Relaxed structures from a DFT study of an O vacancy near the interface of orthorhombic HfO2(100) on amorphous SiO2

They can include metastable forms and reference structures, such as a clean host or a free molecule. Learned potentials proposed many of the starting structures, and made any amorphous part.

A periodic cell (Hf50O173Si37, charge -2), relaxed in r2SCAN:
260
Lattice="11.2608 0 0 0.0512 11.2991 0 0 0 25.829" pbc="T T T"
O 11.106 10.268 0.03
O 6.661 1.27 0.118
O 2.892 6.004 0.207
O 4.93 7.63 0.237
O 9.245 1.908 0.31
O 7.223 8.909 0.284
O 4.806 4.075 0.438
O 0.344 6.763 0.352
O 2.405 10.885 0.364
Hf 9.049 4.142 0.917
Hf 2.498 1.742 1.014
Hf 1.087 4.918 0.956
Hf 3.551 9.31 1.116
Hf 11.266 8.607 1.181
Hf 6.693 10.825 1.171
Hf 10.383 0.636 1.449
Hf 4.63 5.825 1.363
Hf 8.207 7.455 1.386
Hf 5.687 2.724 1.517
O 10.842 3.684 1.837
O 6.589 6.262 1.831
O 8.678 10.743 1.751
O 1.857 8.404 1.875
O 1.971 3.325 2.389
O 7.637 3.316 2.392
O 5.338 9.975 2.378
O 0.925 1.073 2.474
O 9.915 7.924 2.539
O 8.878 5.615 2.56
O 6.473 0.976 2.719
O 3.156 5.478 2.695
O 4.146 7.818 2.659
O 10.968 10.204 2.662
O 5.346 4.303 2.951
O 0.7 6.084 2.951
O 2.97 10.632 2.961
O 9.749 1.628 3.137
O 7.513 8.565 3.068
Hf 4.543 0.54 3.442
Hf 0.249 2.852 3.607
Hf 7.085 5.175 3.599
Hf 2.398 7.232 3.597
Hf 9.196 9.688 3.683
Hf 3.546 3.734 3.788
Hf 7.889 1.854 3.996
Hf 10.26 6.307 4.004
Hf 5.628 8.579 3.959
Hf 1.241 10.84 3.979
O 3.283 1.744 4.474
O 10.275 4.226 4.513
O 5.838 6.533 4.51
O 1.21 8.714 4.476
O 8.054 11.085 4.54
O 0.453 1.304 5.038
O 7.253 3.616 5.028
O 9.509 8.104 5.041
O 5.022 10.364 4.997
O 1.693 3.549 5.179
O 8.441 5.839 5.204
O 2.655 5.951 5.22
O 3.951 8.08 5.24
O 10.651 10.349 5.236
O 6.144 1.355 5.296
O 4.586 4.189 5.63
O 6.901 8.831 5.707
O 9.079 2.039 5.767
O 0.093 6.495 5.761
O 2.336 10.979 5.774
Hf 4.511 6.298 6.189
Hf 0.059 8.6 6.224
Hf 6.781 10.896 6.231
Hf 2.242 1.795 6.267
Hf 9.057 4.093 6.26
Hf 10.283 0.634 6.571
Hf 5.81 2.899 6.621
Hf 1.371 5.112 6.604
Hf 8.056 7.417 6.556
Hf 3.626 9.646 6.569
O 6.366 6.189 7.101
O 1.893 8.501 7.121
O 4.085 1.734 7.163
O 10.875 3.934 7.151
O 8.599 10.795 7.164
O 0.779 1.132 7.595
O 9.834 7.945 7.623
O 5.375 10.216 7.639
O 7.591 3.441 7.699
O 3.16 5.608 7.711
O 8.734 5.673 7.814
O 4.244 7.948 7.838
O 10.972 10.171 7.789
O 6.475 1.169 7.939
O 1.962 3.37 7.912
O 0.757 6.229 8.343
O 7.476 8.514 8.348
O 9.707 1.736 8.434
O 5.22 3.936 8.416
O 3.047 10.784 8.376
Hf 2.48 7.399 8.828
Hf 9.164 9.71 8.833
Hf 4.694 0.649 8.909
Hf 0.154 2.879 8.907
Hf 6.901 5.215 8.862
Hf 10.156 6.415 9.137
Hf 1.19 10.796 9.102
Hf 7.869 1.934 9.305
Hf 3.39 4.048 9.304
Hf 5.651 8.682 9.252
O 1.198 8.735 9.64
O 5.65 6.58 9.679
O 10.254 4.339 9.806
O 8.204 11.22 9.944
O 3.492 1.955 9.963
O 0.607 1.225 10.092
O 2.699 5.829 10.248
O 9.547 8.15 10.213
O 5.114 10.444 10.231
O 10.643 10.351 10.321
O 7.25 3.716 10.388
O 8.359 5.968 10.366
O 3.851 8.18 10.526
O 6.132 1.466 10.593
O 1.57 3.542 10.601
O 4.606 4.291 11.041
O 11.241 6.553 11
O 6.94 8.921 10.962
O 9.084 2.211 11.14
O 2.232 10.819 11.102
Hf 8.995 4.273 11.45
Hf 4.435 6.388 11.412
Hf 0.116 8.649 11.395
Hf 2.151 1.563 11.467
Hf 9.93 0.423 11.634
Hf 6.7 10.936 11.619
Hf 1.217 5.268 11.812
Hf 8.195 7.545 11.802
Hf 5.882 3.05 12.06
O 6.355 6.324 12.142
Hf 3.332 9.482 12.244
O 1.798 8.225 12.29
O 10.797 3.991 12.493
O 0.263 1.484 12.596
O 8.43 11.04 12.562
O 2.993 5.795 12.806
O 3.454 1.021 12.928
O 9.862 8.165 12.858
O 10.961 10.304 12.898
O 8.759 5.793 12.954
O 5.154 10.356 13.04
O 6.075 1.268 13.095
O 1.891 3.277 13.231
O 7.45 3.782 13.2
O 4.6 7.71 13.153
Si 0.276 2.879 13.381
O 7.276 8.233 13.538
O 4.541 3.422 13.577
Si 6.083 7.194 13.55
Si 4.771 0.513 13.732
O 0.782 5.843 13.756
Si 10.314 9.269 13.976
Si 7.803 5.131 14.106
O 2.727 9.858 14.146
Si 3.155 3.505 14.349
Si 2.265 6.112 14.288
O 6.472 5.978 14.605
O 0.317 8.723 14.813
O 11.027 2.705 14.861
Si 1.899 8.916 15.136
O 9.189 9.602 15.1
O 2.872 4.876 15.153
O 2.542 7.424 15.166
O 4.746 0.67 15.37
O 8.703 4.957 15.443
O 2.841 2.348 15.454
O 0.412 0.299 15.954
Si 11.067 1.772 16.174
Si 4.085 1.818 16.334
O 9.51 7.336 16.413
O 5.043 3.137 16.52
O 9.516 1.563 16.587
Si 9.211 8.928 16.584
Si 9.405 5.747 16.678
O 1.832 9.51 16.672
O 10.805 5.004 17.032
Si 0.6 10.454 17.12
O 0.589 2.625 17.305
O 7.492 3.057 17.288
O 7.784 9.123 17.387
O 10.446 9.659 17.37
Si 6.029 3.55 17.73
O 3.663 1.381 17.849
Si 8.695 2.158 17.838
Si 11.081 3.806 18.105
O 6.081 5.122 18.146
O 8.617 5.537 18.06
O 0.927 11.281 18.479
O 8.066 0.933 18.667
O 9.727 3.089 18.686
Si 7.095 8.876 18.861
O 5.571 2.694 19.022
Si 7.339 5.772 18.98
O 5.486 9.023 19.167
Si 4.248 1.814 19.321
O 0.705 4.323 19.326
O 7.328 7.344 19.262
O 1.345 6.879 19.694
O 7.837 9.891 19.874
Si 8.456 0.053 19.961
Si 0.379 10.925 19.958
O 4.682 0.488 20.111
O 0.604 9.347 20.082
O 10.085 11.233 20.055
O 3.316 2.634 20.383
O 7.501 5.039 20.401
Si 1.207 5.413 20.379
O 3.133 8.719 20.424
Si 1.602 8.211 20.587
Si 4.742 8.755 20.61
O 2.666 5.058 20.939
O 1.039 0.48 21.11
O 5.122 4.327 21.164
O 7.97 0.833 21.257
O 5.231 7.399 21.346
Si 3.617 3.869 21.437
Si 4.703 0.148 21.704
Si 6.617 4.588 21.68
O 0.216 5.508 21.657
O 5.158 9.895 21.688
O 1.127 7.91 22.104
O 7.275 3.229 22.216
O 3.277 0.336 22.375
Si 7.252 1.639 22.425
O 5.732 1.095 22.505
Si 1.718 0.659 22.558
O 6.525 5.731 22.821
Si 0.497 6.594 22.844
Si 5.488 6.98 22.905
O 3.474 3.628 23.033
O 1.484 2.144 23.143
O 4.103 6.641 23.642
O 1.185 10.909 23.649
O 10.39 6.77 23.666
O 8.084 1.349 23.774
O 6.197 8.175 23.754
O 1.652 6.163 23.864
Si 2.59 2.84 24.165
Si 2.851 6.928 24.686
O 3.376 1.713 24.999
O 2.652 8.463 25.127
Si 7.906 2.026 25.225
Si 1.097 11.1 25.244
Si 10.169 6.456 25.267
Si 5.859 8.663 25.251
O 7.613 3.583 25.37
O 1.925 3.582 25.472
O 10.644 4.79 25.49
O 5.159 10.097 25.549
O 0.605 1.273 25.784
O 8.628 5.955 25.81
O 9.677 8.03 25.806

A periodic cell (Hf50O173Si37, charge -1, net moment 1 μB), relaxed in r2SCAN:
260
Lattice="11.2608 0 0 0.0512 11.2991 0 0 0 25.829" pbc="T T T"
O 11.117 10.255 0.042
O 6.655 1.215 0.128
O 2.903 6.012 0.122
O 4.938 7.656 0.223
O 9.242 1.9 0.306
O 0.361 6.764 0.338
O 7.234 8.897 0.285
O 4.89 4.158 0.367
O 2.419 10.893 0.366
Hf 9.059 4.131 0.917
Hf 1.123 4.943 0.996
Hf 2.484 1.757 1.058
Hf 3.543 9.29 1.068
Hf 11.248 8.589 1.183
Hf 6.715 10.784 1.195
Hf 4.613 5.859 1.301
Hf 10.386 0.624 1.435
Hf 5.719 2.77 1.415
Hf 8.195 7.419 1.383
O 10.843 3.691 1.845
O 6.562 6.239 1.844
O 8.674 10.741 1.754
O 1.855 8.418 1.867
O 7.608 3.319 2.389
O 5.317 9.99 2.377
O 0.904 1.064 2.474
O 1.939 3.327 2.471
O 3.069 5.504 2.545
O 9.886 7.913 2.54
O 8.855 5.597 2.563
O 4.137 7.816 2.646
O 6.394 1.024 2.71
O 10.949 10.191 2.663
O 5.275 4.208 2.978
O 0.677 6.116 2.951
O 7.489 8.571 3.047
O 2.967 10.679 2.974
O 9.726 1.625 3.123
Hf 4.529 0.523 3.51
Hf 0.206 2.834 3.615
Hf 7.046 5.137 3.599
Hf 2.385 7.264 3.589
Hf 9.187 9.67 3.688
Hf 3.411 3.96 3.902
Hf 7.872 1.834 3.993
Hf 10.236 6.298 4.005
Hf 5.618 8.557 3.95
Hf 1.217 10.833 3.975
O 3.396 1.893 4.464
O 10.268 4.232 4.521
O 5.806 6.511 4.488
O 1.214 8.73 4.472
O 8.026 11.07 4.515
O 0.461 1.28 5.032
O 7.244 3.586 5.026
O 9.507 8.086 5.042
O 5.014 10.329 4.995
O 2.736 5.779 5.055
O 1.644 3.525 5.215
O 8.418 5.823 5.202
O 3.898 8.044 5.233
O 10.64 10.34 5.239
O 6.135 1.324 5.302
O 4.614 4.208 5.681
O 0.155 6.509 5.723
O 6.89 8.807 5.694
O 2.394 11.014 5.727
O 9.084 2.028 5.75
Hf 4.532 6.293 6.212
Hf 0.05 8.601 6.234
Hf 6.786 10.873 6.243
Hf 2.262 1.787 6.263
Hf 9.043 4.081 6.266
Hf 10.286 0.633 6.582
Hf 5.809 2.879 6.632
Hf 1.347 5.102 6.609
Hf 8.055 7.407 6.566
Hf 3.621 9.635 6.576
O 6.368 6.192 7.097
O 1.888 8.508 7.111
O 4.086 1.73 7.174
O 10.872 3.95 7.154
O 8.603 10.784 7.151
O 0.794 1.129 7.587
O 9.839 7.932 7.616
O 5.371 10.205 7.634
O 7.584 3.429 7.698
O 3.122 5.632 7.652
O 8.727 5.665 7.812
O 4.244 7.941 7.833
O 10.972 10.17 7.79
O 6.475 1.155 7.946
O 1.962 3.37 7.912
O 0.747 6.226 8.333
O 7.476 8.514 8.337
O 9.71 1.735 8.42
O 5.213 3.942 8.415
O 3.044 10.774 8.361
Hf 2.476 7.396 8.831
Hf 9.163 9.705 8.842
Hf 4.697 0.637 8.921
Hf 0.158 2.876 8.916
Hf 6.901 5.203 8.875
Hf 10.153 6.405 9.145
Hf 1.193 10.792 9.112
Hf 7.871 1.923 9.315
Hf 3.391 4.026 9.315
Hf 5.652 8.673 9.261
O 1.194 8.731 9.632
O 5.653 6.574 9.671
O 10.252 4.332 9.804
O 8.202 11.212 9.932
O 3.491 1.95 9.961
O 0.603 1.222 10.092
O 2.705 5.816 10.226
O 9.544 8.144 10.207
O 5.109 10.433 10.233
O 10.642 10.347 10.322
O 7.249 3.707 10.386
O 8.357 5.959 10.367
O 3.848 8.169 10.515
O 6.131 1.455 10.598
O 1.571 3.534 10.6
O 4.606 4.281 11.041
O 11.244 6.548 10.994
O 6.942 8.916 10.953
O 9.087 2.203 11.135
O 2.234 10.815 11.098
Hf 4.433 6.38 11.41
Hf 0.115 8.643 11.398
Hf 2.151 1.555 11.479
Hf 8.992 4.266 11.457
Hf 9.939 0.418 11.642
Hf 6.695 10.928 11.631
Hf 1.216 5.264 11.816
Hf 8.194 7.54 11.808
Hf 5.88 3.043 12.077
O 6.351 6.324 12.136
O 1.799 8.217 12.281
Hf 3.331 9.475 12.257
O 10.802 3.989 12.483
O 0.27 1.483 12.597
O 8.43 11.035 12.554
O 2.991 5.798 12.8
O 3.458 1.016 12.928
O 9.863 8.163 12.854
O 10.966 10.298 12.896
O 8.758 5.79 12.953
O 5.154 10.352 13.046
O 6.074 1.262 13.105
O 4.597 7.711 13.144
O 1.895 3.277 13.231
O 7.454 3.781 13.199
Si 0.279 2.881 13.381
Si 6.079 7.193 13.548
O 7.271 8.234 13.529
O 4.542 3.423 13.578
Si 4.77 0.508 13.746
O 0.783 5.843 13.751
Si 10.315 9.265 13.978
Si 7.805 5.13 14.113
O 2.719 9.856 14.146
Si 2.265 6.117 14.289
Si 3.156 3.506 14.357
O 6.469 5.977 14.599
O 0.317 8.717 14.811
O 11.018 2.716 14.854
O 2.876 4.882 15.149
Si 1.893 8.921 15.15
O 9.187 9.605 15.091
O 2.54 7.43 15.167
O 4.735 0.663 15.38
O 8.704 4.962 15.446
O 2.845 2.351 15.457
O 0.411 0.312 15.941
Si 11.07 1.786 16.17
Si 4.081 1.816 16.349
O 9.501 7.346 16.415
O 5.053 3.123 16.53
O 9.522 1.581 16.588
Si 9.206 8.94 16.581
Si 9.405 5.756 16.683
O 1.82 9.528 16.678
O 10.811 5.024 17.031
Si 0.587 10.477 17.122
O 0.604 2.647 17.285
O 7.497 3.049 17.323
O 7.778 9.145 17.374
O 10.437 9.677 17.365
Si 6.03 3.54 17.748
O 3.647 1.393 17.865
Si 8.718 2.165 17.855
Si 11.101 3.823 18.096
O 8.615 5.533 18.059
O 6.076 5.115 18.15
O 0.837 0.035 18.471
O 8.121 0.925 18.683
O 9.755 3.101 18.691
Si 7.101 8.889 18.85
O 5.561 2.69 19.042
Si 7.334 5.776 18.973
O 7.319 7.351 19.233
O 5.496 9.055 19.161
Si 4.232 1.819 19.341
O 0.744 4.336 19.306
O 1.4 6.886 19.691
O 7.863 9.881 19.872
Si 8.481 0.041 19.981
O 0.663 9.368 20.023
Si 0.4 10.944 19.964
O 4.649 0.483 20.124
O 10.106 11.216 20.14
O 3.316 2.637 20.421
O 7.497 5.055 20.401
Si 1.222 5.424 20.372
O 3.162 8.729 20.468
Si 1.626 8.227 20.577
Si 4.773 8.777 20.61
O 2.653 5.053 20.993
O 1.085 0.486 21.116
O 5.122 4.333 21.189
O 7.956 0.825 21.262
O 5.286 7.415 21.323
Si 3.62 3.872 21.473
O 0.188 5.539 21.616
Si 4.712 0.152 21.717
Si 6.625 4.598 21.682
O 5.203 9.907 21.696
O 1.078 7.95 22.079
O 7.295 3.242 22.22
O 3.3 0.305 22.429
Si 7.25 1.652 22.417
O 5.724 1.129 22.505
Si 1.743 0.648 22.576
O 6.537 5.737 22.83
Si 0.466 6.619 22.805
Si 5.514 6.996 22.88
O 3.496 3.636 23.079
O 1.532 2.123 23.203
O 4.108 6.69 23.592
O 10.375 6.762 23.662
O 6.223 8.185 23.744
O 1.182 10.898 23.656
O 8.075 1.354 23.775
O 1.641 6.192 23.807
Si 2.632 2.837 24.214
Si 2.843 6.947 24.616
O 3.439 1.74 25.079
O 2.662 8.476 25.105
Si 7.895 1.994 25.233
Si 5.879 8.678 25.23
Si 1.103 11.096 25.247
Si 10.175 6.436 25.259
O 7.542 3.535 25.445
O 1.948 3.563 25.538
O 10.654 4.785 25.504
O 5.187 10.112 25.551
O 0.598 1.264 25.788
O 8.623 5.928 25.801
O 9.67 8.003 25.814

A periodic cell (Hf50O173Si37, charge +1, net moment 1 μB), relaxed in r2SCAN:
260
Lattice="11.2608 0 0 0.0512 11.2991 0 0 0 25.829" pbc="T T T"
O 9.625 7.999 -0.001
O 11.114 10.266 0.041
O 6.68 1.126 0.134
O 2.862 6.035 0.145
O 4.916 7.667 0.222
O 9.257 1.939 0.281
O 0.336 6.8 0.318
O 7.215 8.877 0.279
O 4.803 4.15 0.412
O 2.418 10.929 0.367
Hf 9.099 4.139 0.941
Hf 2.318 1.852 0.959
Hf 1.103 5.001 0.953
Hf 3.509 9.285 1.051
Hf 11.222 8.604 1.185
Hf 6.746 10.717 1.229
Hf 5.929 2.867 1.307
Hf 4.593 5.888 1.286
Hf 10.37 0.634 1.443
Hf 8.18 7.387 1.388
O 10.884 3.696 1.831
O 6.544 6.172 1.842
O 8.679 10.767 1.756
O 1.825 8.458 1.893
O 0.891 1.097 2.448
O 7.672 3.334 2.401
O 2.04 3.36 2.424
O 5.318 10.072 2.431
O 9.871 7.917 2.546
O 3.164 5.574 2.631
O 8.854 5.595 2.556
O 4.125 7.893 2.634
O 6.246 1.143 2.665
O 10.94 10.21 2.667
O 0.7 6.117 2.933
O 5.271 4.014 2.991
O 7.467 8.586 3.001
O 2.996 10.774 2.966
O 9.723 1.645 3.114
Hf 0.24 2.853 3.617
Hf 7.025 5.11 3.63
Hf 2.397 7.309 3.616
Hf 4.575 0.466 3.705
Hf 9.198 9.659 3.715
Hf 7.866 1.814 4.005
Hf 3.414 4.071 4
Hf 10.249 6.29 4.009
Hf 5.626 8.539 3.959
Hf 1.229 10.849 3.965
O 3.479 1.982 4.408
O 10.277 4.227 4.505
O 5.77 6.488 4.453
O 1.23 8.774 4.486
O 7.97 11.058 4.46
O 0.483 1.29 5.009
O 7.233 3.558 5.028
O 9.507 8.081 5.042
O 5.017 10.297 5.037
O 2.718 5.81 5.097
O 1.653 3.54 5.193
O 8.41 5.808 5.185
O 3.9 8.05 5.233
O 10.632 10.353 5.235
O 6.115 1.284 5.303
O 9.076 2.01 5.727
O 4.63 4.246 5.709
O 0.158 6.521 5.711
O 6.899 8.789 5.676
O 2.464 11.06 5.675
Hf 2.272 1.807 6.263
Hf 9.042 4.072 6.276
Hf 4.529 6.325 6.27
Hf 0.044 8.613 6.253
Hf 6.806 10.851 6.288
Hf 10.299 0.643 6.601
Hf 1.336 5.117 6.644
Hf 8.065 7.399 6.587
Hf 3.604 9.635 6.618
Hf 5.808 2.873 6.654
O 10.873 3.943 7.137
O 6.377 6.198 7.089
O 1.885 8.519 7.115
O 8.624 10.777 7.129
O 4.089 1.725 7.16
O 0.823 1.13 7.57
O 9.849 7.929 7.619
O 5.373 10.196 7.641
O 7.589 3.422 7.689
O 3.125 5.637 7.669
O 8.731 5.66 7.804
O 4.241 7.938 7.833
O 10.976 10.181 7.79
O 6.48 1.148 7.934
O 1.965 3.376 7.897
O 0.745 6.226 8.333
O 7.479 8.524 8.318
O 9.719 1.732 8.399
O 5.216 3.929 8.409
O 3.044 10.771 8.355
Hf 4.708 0.638 8.941
Hf 0.167 2.877 8.927
Hf 6.905 5.194 8.891
Hf 2.479 7.397 8.865
Hf 9.17 9.702 8.86
Hf 1.198 10.787 9.134
Hf 10.151 6.399 9.165
Hf 7.881 1.915 9.33
Hf 3.393 4.02 9.336
Hf 5.66 8.666 9.283
O 1.184 8.729 9.629
O 5.655 6.566 9.661
O 10.251 4.325 9.796
O 8.193 11.204 9.907
O 3.487 1.945 9.952
O 0.598 1.223 10.088
O 2.699 5.813 10.232
O 9.542 8.142 10.206
O 5.102 10.429 10.236
O 10.642 10.345 10.328
O 7.253 3.7 10.379
O 8.359 5.953 10.365
O 3.849 8.162 10.5
O 6.13 1.449 10.585
O 1.575 3.531 10.59
O 6.946 8.912 10.941
O 4.61 4.28 11.033
O 11.24 6.541 10.996
O 9.092 2.192 11.125
O 2.227 10.812 11.094
Hf 4.427 6.378 11.421
Hf 0.115 8.638 11.416
Hf 2.153 1.55 11.492
Hf 8.991 4.26 11.469
Hf 6.692 10.923 11.639
Hf 9.956 0.413 11.66
Hf 1.215 5.26 11.834
Hf 8.196 7.536 11.823
Hf 5.878 3.041 12.094
O 6.345 6.33 12.131
O 1.809 8.204 12.264
Hf 3.333 9.476 12.28
O 10.803 3.978 12.48
O 8.433 11.027 12.538
O 0.279 1.479 12.599
O 2.997 5.79 12.806
O 3.468 0.998 12.916
O 9.863 8.16 12.858
O 10.97 10.287 12.902
O 8.753 5.786 12.95
O 6.08 1.256 13.097
O 4.593 7.72 13.134
O 5.166 10.346 13.052
O 1.896 3.274 13.225
O 7.455 3.782 13.192
Si 0.28 2.877 13.392
Si 6.073 7.197 13.549
O 7.265 8.239 13.522
O 4.535 3.414 13.569
Si 4.779 0.503 13.754
O 0.788 5.838 13.755
Si 10.317 9.258 13.993
Si 7.802 5.131 14.12
O 2.711 9.85 14.144
Si 2.27 6.109 14.301
Si 3.154 3.497 14.363
O 6.461 5.977 14.591
O 0.324 8.697 14.805
O 11.011 2.707 14.856
O 9.188 9.609 15.095
O 2.876 4.871 15.155
O 2.554 7.426 15.164
Si 1.894 8.91 15.158
O 4.744 0.668 15.379
O 2.838 2.331 15.445
O 8.7 4.968 15.447
O 0.401 0.305 15.946
Si 11.051 1.776 16.177
Si 4.077 1.818 16.349
O 9.496 7.353 16.401
O 5.026 3.143 16.517
O 9.499 1.575 16.578
Si 9.201 8.944 16.59
Si 9.4 5.767 16.686
O 1.823 9.52 16.677
O 10.801 5.023 17.026
Si 0.59 10.47 17.123
O 0.581 2.638 17.294
O 7.474 3.077 17.282
O 7.776 9.152 17.384
O 10.44 9.671 17.368
Si 6.013 3.572 17.726
Si 8.68 2.179 17.828
O 3.649 1.391 17.862
Si 11.072 3.819 18.093
O 6.067 5.146 18.134
O 8.608 5.562 18.063
O 0.865 0.006 18.476
O 8.053 0.952 18.656
O 9.716 3.108 18.673
Si 7.084 8.91 18.856
O 5.547 2.73 19.028
Si 7.321 5.803 18.968
O 5.473 9.073 19.152
Si 4.233 1.842 19.328
O 0.706 4.332 19.312
O 7.299 7.374 19.254
O 1.34 6.9 19.682
O 7.83 9.919 19.877
Si 8.448 0.082 19.951
Si 0.364 10.95 19.952
O 4.672 0.523 20.129
O 0.572 9.369 20.073
O 10.078 11.281 20.076
O 3.298 2.656 20.401
O 7.479 5.073 20.396
Si 1.179 5.435 20.358
O 3.11 8.763 20.419
Si 1.583 8.24 20.564
Si 4.721 8.797 20.581
O 2.613 5.079 20.985
O 1.054 0.487 21.109
O 7.957 0.884 21.241
O 5.089 4.378 21.166
O 5.206 7.43 21.312
Si 3.592 3.901 21.433
O 0.156 5.543 21.619
Si 4.705 0.168 21.711
Si 6.59 4.633 21.664
O 5.145 9.912 21.689
O 1.104 7.94 22.092
O 7.234 3.28 22.245
O 3.292 0.357 22.422
Si 7.232 1.686 22.394
Si 1.728 0.657 22.549
O 5.732 1.107 22.533
O 6.495 5.771 22.822
Si 0.446 6.624 22.794
Si 5.464 7.022 22.859
O 3.476 3.66 23.05
O 1.499 2.127 23.19
O 4.074 6.705 23.614
O 1.187 10.897 23.643
O 10.351 6.786 23.653
O 6.169 8.217 23.73
O 8.085 1.418 23.756
O 1.595 6.186 23.836
Si 2.613 2.853 24.159
Si 2.802 6.956 24.611
O 3.41 1.775 25.068
O 2.627 8.484 25.128
Si 7.892 1.95 25.235
Si 10.145 6.456 25.237
Si 5.853 8.69 25.219
Si 1.107 11.08 25.225
O 1.891 3.571 25.497
O 10.652 4.808 25.504
O 7.399 3.455 25.606
O 5.174 10.12 25.603
O 0.582 1.267 25.758
O 8.602 5.896 25.784
